monoclinic Y<sub>2</sub>Sc<sub>2</sub>CdIn<sub>11</sub> [Cm] (distant dopant pair) was studied in r2SCAN+SOC (remark: doubtful: the reference from which the result counts may be unsound), where its interaction energy of the pair (negative for attraction) equals -0.098 eV.

orthorhombic TiAu<sub>2</sub>Zn<sub>2</sub> [Cmcm] was studied in LDA (remark: doubtful: it includes the strain energy of another functional's geometry), where its formation energy equals -0.30 eV/atom.

Within r2SCAN, orthorhombic MgPdF<sub>4</sub>(010) [Cmmm] (film thickness 6.7 Å) is found to have a surface energy of 0.54 J/m2.

monoclinic ZrTiN(010) [C2/m] (film thickness 4.7 Å) was studied in HSEsol, where its computed band gap equals 0.00 eV.

In experiments on undoped FeSi2 (β, Cmce), the band gap is 0.85 eV (direct). Within HISS+SOC, W substituting for Fe (site 2 of 2) in FeSi2 [Cmce] (1 in 8) is found to have a computed widest gap near the Fermi level of 1.211 eV and a computed gap between filled and empty levels of 1.211 eV.

Within MS-B86bl, Cd at the Mg position (site 1 of 2) in tetragonal Mg<sub>4</sub>Sc<sub>5</sub>Ni [P4/mmm] (Cd doping level: 12.5%) (remark: doubtful: a missing or small moment may come from starting with too little spin, or none) is found to have a net spin moment of the cell of 0.002 μB and a largest spin moment on one atom of 0.001 μB.

Within TASK, a neutral Hf vacancy in a sheet of Hf2ZrS2Se4 (27-atom cell) (remark: doubtful: the cell, or its vacuum, may be too small for this result) is found to have an electron affinity of 6.20 eV.

The (11-20) surface of Pt2Zn4AlSi [P-6m2] (8.4 Å film) was studied in PBEsol, where its density of states within about 0.2 eV of the Fermi level equals 0.255 states/eV per atom.

orthorhombic ZrSeS [Imma] was studied in PET-OMAD-S (machine-learned potential), where its shear modulus (Hill average) equals 24.56 GPa, its Young's modulus (Hill average) equals 60.69 GPa, its energy of mixing from ZrS2 and ZrSe2 in the Fd-3m structure equals -1.145 meV/atom, its Poisson's ratio (Hill average) equals 0.236, its longitudinal speed of sound in a polycrystal equals 3.873 km/s and its transverse speed of sound in a polycrystal equals 2.278 km/s.

Within r2SCAN, YPd2Si [P63/mmc] is found to have a formation energy of -0.92 eV/atom.

A neutral Sr vacancy in tetragonal SrMg<sub>2</sub>H<sub>6</sub> [P4/mmm] (72 atoms per supercell) was studied in mBJ, where its computed widest gap near the Fermi level equals 4.867 eV and its computed gap between filled and empty levels equals 0.000 eV.

Within r2SCAN, hexagonal Y<sub>3</sub>Rh<sub>9</sub>Sn<sub>3</sub>Si<sub>2</sub> [P-62m] is found to have a lattice constant a of 9.753 Å and a lattice constant c of 3.485 Å.